DFT results

Calculations on a (0001) slab of Pd3Zn [P6_3/mmc] (thickness t = 9.0 Å) with PW91 yield a calculated band-gap energy of 0.00 eV.
With r2SCAN, we obtain for a (111) film of Ni3Fe (about 8 Å thick, with Pd for the outermost Ni) a largest local magnetic moment (spin contribution) of 3.260 μB.
Calculations on a V_Ti⁰ center in rutile titanium dioxide [P4_2/mnm] (supercell size: 24 atoms) with mBJ yield a total magnetization of the cell of 4 μB and a largest local magnetic moment (spin contribution) of 1.044 μB.
With PBE, we obtain for a (11-20) slab of PbHCl [P6_3/mmc] (thickness t = 5.9 Å) an electron affinity χ of 3.48 eV.